crystal, case, theory, remark, result
amorphous HfO2 with 6.7 OH/nm², "reaction O-H* + HfCp(OMe)3 → O-Hf(OMe)3* + CpH (HfCp(OMe)3 = (cyclopentadienyl)trimethoxohafnium) at a full inhibitor layer of butanethiol (bound by BuSH + OH* → C4H9S* + H2O; 3.3 per nm²), less one molecule per cell,, 10 Pa gas pressure, 1.19 nm² cell", transition-state theory on ωB97M-V//r²SCAN+rVV10, not checked against measurements; one patch of a glass that a learned potential made; with estimated vibrations, "lg(r_net / s⁻¹) per site, competing pathways excluded, T = 150 °C -8.4; lg(r_net / s⁻¹) per site, competing pathways excluded, T = 250 °C -5.9; lg(r_net / s⁻¹) per site, competing pathways excluded, T = 350 °C -6.1"
amorphous SiO2 with 4.1 OH/nm², "reaction O-H* + SiH2I2 → O-SiH2I* + HI at a full inhibitor layer of (dimethylamino)trimethylsilane (bound by SiMe3(NMe2) + H* → SiC3H9* + C2H7N; 2.8 per nm²), 10 Pa gas pressure, 1.45 nm² cell", transition-state theory on r²SCAN+rVV10, not checked against measurements; one patch of a glass that a learned potential made; the slab has a lower form; with estimated vibrations, "lg(r_net / s⁻¹) per site, competing pathways excluded, T = 250 °C -12.6; lg(r_net / s⁻¹) per site, competing pathways excluded, T = 400 °C -10.0; lg(r_net / s⁻¹) per site, competing pathways excluded, T = 550 °C -8.3"
bare W(110), "reaction TaCl5 → TaCl4* + Cl* at a full inhibitor layer of butanethiol (bound by BuSH → C4H9S* + ½ H2; 6.1 per nm²), 1.48 nm² cell, gas at 10 Pa", transition-state theory on optB88-vdW//r²SCAN+rVV10, "not checked against measurements; a higher saddle may lie on the way; an unconfirmed saddle; the inhibitors move aside, over an unknown barrier; the product can fall back, so it assumes a further step that takes 1 s; with estimated vibrations", "lg(r_net / s⁻¹) per site, competing pathways excluded, T = 250 °C -34.9; lg(r_net / s⁻¹) per site, competing pathways excluded, T = 400 °C -30.3; lg(r_net / s⁻¹) per site, competing pathways excluded, T = 550 °C -27.3"
clean (100) surface of TiN, "reaction Ru(tmm)(CO)3 → Ru(tmm)(CO)2* + CO* (Ru(tmm)(CO)3 = tricarbonyl(trimethylenemethane)ruthenium) at a full inhibitor layer of diethyl disulfide (bound by Et2S2 → 2 C2H5S*; 2.8 per nm²), less one molecule per cell,, 10 Pa gas pressure, 1.78 nm² cell", transition-state theory on rev-vdW-DF2//r²SCAN+rVV10, "not checked against measurements; a higher saddle may lie on the way; no saddle was found; other bonds change too; the product can fall back, so it assumes a further step that takes 1 s; the products lie above the transition state; with estimated vibrations", "lg(r_net / s⁻¹) per site, competing pathways excluded, T = 150 °C -25.4; lg(r_net / s⁻¹) per site, competing pathways excluded, T = 250 °C -23.1; lg(r_net / s⁻¹) per site, competing pathways excluded, T = 350 °C -21.6"
bare Cu(111) surface, "reaction Hf(OiPr)4 → C12H27HfO4* + H* (by C-H scission; Hf(OiPr)4 = tetraisopropoxohafnium) at a full inhibitor layer of butanethiol (bound by BuSH → C4H9S* + ½ H2; 6.1 per nm²), 10 Pa gas pressure, 1.48 nm² cell", transition-state theory on optB88-vdW//r²SCAN+rVV10, "not checked against measurements; a surface atom is drawn up, over an unknown barrier; from a constrained structure, not a true saddle; the final products' energy is unknown; with estimated vibrations", "lg(r_net / s⁻¹) per site, competing pathways excluded, T = 150 °C -31.1; lg(r_net / s⁻¹) per site, competing pathways excluded, T = 250 °C -25.9; lg(r_net / s⁻¹) per site, competing pathways excluded, T = 350 °C -22.3"
bare Ru(0001) surface, "reaction HfCl4 → HfCl3* + Cl* at a full inhibitor layer of 1-hexene (bound by BuCHCH2 → C6H11* + ½ H2; 4.4 per nm²), 10 Pa gas pressure, 1.57 nm² cell", transition-state theory on rev-vdW-DF2//r²SCAN+rVV10, "not checked against measurements; from a constrained structure, not a true saddle; the inhibitors move aside, over an unknown barrier; the product can fall back, so it assumes a further step that takes 1 s; the top may be a constrained point on the way into the layer; with estimated vibrations", "lg(r_net / s⁻¹) per site, competing pathways excluded, T = 150 °C -12.3; lg(r_net / s⁻¹) per site, competing pathways excluded, T = 250 °C -11.9; lg(r_net / s⁻¹) per site, competing pathways excluded, T = 350 °C -12.1"
β-Si3N4(0001) with Si-H and NH surface densities of 6.0 and 6.0 nm⁻², "reaction Si-H* + Hf(NMe2)4 → Si-NMe2* + HfH(NMe2)3 (Hf(NMe2)4 = tetrakis(dimethylamido)hafnium), 10 Pa gas pressure, 1.50 nm² cell", transition-state theory on r²SCAN+rVV10, this method missed its lab check on sticking probabilities; with estimated vibrations, "lg(r_net / s⁻¹) per site, competing pathways excluded, T = 150 °C -13.9; lg(r_net / s⁻¹) per site, competing pathways excluded, T = 250 °C -12.6; lg(r_net / s⁻¹) per site, competing pathways excluded, T = 350 °C -11.7; lg(r_net / s⁻¹) per site, competing pathways excluded, T = 450 °C -11.0"
amorphous Al2O3 with 7.2 F per nm², "reaction Hf(MeCp)2Me(OMe) → Hf(MeCp)2(OMe)* + Me* (Hf(MeCp)2Me(OMe) = methoxo(methyl)bis(methylcyclopentadienyl)hafnium), 2.22 nm² cell, gas at 10 Pa", transition-state theory on optB88-vdW//r²SCAN+rVV10, "r2SCAN+rVV10 missed its lab check on sticking probabilities; a lower path may exist; a structure isn't fully relaxed; one patch of a glass that a learned potential made; the product can fall back, so it assumes a further step that takes 1 s; the slab has a lower form; with estimated vibrations", "lg(r_net / s⁻¹) per site, competing pathways excluded, T = 150 °C -8.7; lg(r_net / s⁻¹) per site, competing pathways excluded, T = 250 °C -7.0; lg(r_net / s⁻¹) per site, competing pathways excluded, T = 350 °C -5.9; lg(r_net / s⁻¹) per site, competing pathways excluded, T = 450 °C -6.4"
bare Rh(111) surface, "reaction MoOCl4 → MoOCl3* + Cl*, 10 Pa gas pressure, 0.99 nm² cell", transition-state theory on rev-vdW-DF2//r²SCAN+rVV10, "this method missed its lab check on sticking probabilities; a lower, reacted state exists; an upper limit; its electronic state is in doubt; no saddle was found; r2SCAN+rVV10's magnetism here may be an artefact", "lg(r_net / s⁻¹) per site, competing pathways excluded, T = 150 °C 4.2; lg(r_net / s⁻¹) per site, competing pathways excluded, T = 250 °C 4.2; lg(r_net / s⁻¹) per site, competing pathways excluded, T = 350 °C 4.1; lg(r_net / s⁻¹) per site, competing pathways excluded, T = 450 °C 4.1"
wurtzite CoO(0001) with 5.7 bridging OH per nm² (a model of native cobalt oxide), "reaction O-H* + MoO2Cl2 → O-MoO2Cl* + HCl at a full inhibitor layer of butylphosphonic acid (bound by BuPO3H2 → PC4H10O3* + H*; 2.8 per nm²), less one molecule per cell,, 10 Pa gas pressure, 1.40 nm² cell", transition-state theory on rev-vdW-DF2//r²SCAN+rVV10, not checked against measurements; this method nearly closes the oxide's gap; with estimated vibrations, "lg(r_net / s⁻¹) per site, competing pathways excluded, T = 250 °C 4.2; lg(r_net / s⁻¹) per site, competing pathways excluded, T = 400 °C 4.2; lg(r_net / s⁻¹) per site, competing pathways excluded, T = 550 °C 4.1"